Simulation summary

At the DFT-HSE06 level, an isolated sheet of HfS$_2$Se$_2$Zr shows an ionization potential (IP) of 6.55 eV.

At the DFT (LDA) level, an isolated sheet of AsCaClZn (R$\bar{3}$m) (1 layer) shows an ionization potential (IP) of 4.98 eV.

At the r²SCAN+SOC level, a (001) slab of CaCs$_2$F$_4$ (I4/mmm) (14.7 Å film) shows an ionization potential (IP) of 6.30 eV.

According to SCAN, the (100) surface of Cd2HgSSe2 (I-4m2) (8.5 Å film) has an ionization potential (IP) of 5.76 eV.

At the rVV10 level, an isolated sheet of HfSe$_3$TeZr (C2/m) (2 layers) (remark: doubtful: the cells may differ in a second way, such as a distortion that only some of them made, so their differences needn't come from the stated change) shows an ionization potential (IP) of 5.34 eV.

According to mBEEF, a (11$\bar{2}$0) slab of KScSe$_2$ (R3m) (13.8 Å film) has an ionization potential (IP) of 4.70 eV.

According to HSEsol, a (010) slab of strontium metatantalate (C2/m) (5.8 Å film) has an ionization potential (IP) of 7.52 eV.

At the r²SCAN+rVV10 level, a (010) slab of BrN$_3$Pb (Pnma) (6.3 Å film) shows an ionization potential (IP) of 6.09 eV.

According to HISS, a (100) slab of Mg$_2$O$_8$V$_3$ (C2/m) (9.8 Å film) (remark: doubtful: this k-mesh is coarse for a metal) has an ionization potential (IP) of 5.62 eV.

According to HISS, the (100) surface of MnBiS2Br (C2/m) (18.7 Å film) (remark: not the ground state) has an ionization potential (IP) of 5.40 eV.

At the HISS level, a (11$\bar{2}$0) slab of BaCdOS (P6$_3$mc) (8.3 Å film) shows an ionization potential (IP) of 5.59 eV.

At the DFT-r2SCAN level, a (100) slab of AsPSr$_2$Zn (P2$_1$/m) (14.1 Å film) shows an ionization potential (IP) of 3.13 eV.

According to DFT-HSE06, the (110) surface of Tl4ZrTe4 (C2/m) (12.1 Å film) has an ionization potential (IP) of 4.81 eV.

At the DFT (LDA) level, a sheet of PtPd2Te3Se3 (R3) (1 layer) (remark: doubtful) shows an ionization potential (IP) of 4.75 eV.

According to DFT-r2SCAN, a (100) slab of Ruddlesden–Popper NaO$_4$PrTi (7.4 Å film) has an ionization potential (IP) of 3.14 eV.

According to r²SCAN+rVV10, the (10-11) surface of InCrO3 (R-3) (8.6 Å film) has an ionization potential (IP) of 5.35 eV.